First-principles data

1. ScZn3 (Pm-3m): LDA DOS within ~0.2 eV of E$_F$ 0.824 states/eV per atom, ⟨v$_F$⟩ 4.854 10⁵ m/s
2. VWCN (Pmn21): HSEsol DOS within ~0.2 eV of E$_F$ 0.067 states/eV per atom
3. ε-FeSi-type NiSi: PBEsol (remark: doubtful: the average over energy may be far from the value at the Fermi level itself, and can even change the other way) DOS within ~0.2 eV of E$_F$ 0.333 states/eV per atom
4. SnMg (#187): HSE06 DOS within ~0.2 eV of E$_F$ 0.411 states/eV per atom
5. CuTa (#65), on the lattice of TaAl: OFR2 DOS within ~0.2 eV of E$_F$ 0.884 states/eV per atom, ⟨v$_F$⟩ 5.086 10⁵ m/s
6. ZrTaHf2 (Fm-3m): SCAN+rVV10 DOS within ~0.2 eV of E$_F$ 1.746 states/eV per atom, ⟨v$_F$⟩ 3.771 10⁵ m/s
7. ZrTi$_5$ (#189), on the lattice of Ti5Ta: HSE06 DOS within ~0.2 eV of E$_F$ 0.608 states/eV per atom
8. Ni$_3$Si$_2$ (#166): optPBE-vdW DOS within ~0.2 eV of E$_F$ 0.564 states/eV per atom